DFT results

At the HSE06 level, InGaAsSb (Pmmm) shows a theoretical band gap of 0.00 eV. According to r2SCAN0, YAlN2 (C2/m) has a theoretical band gap of 2.99 eV.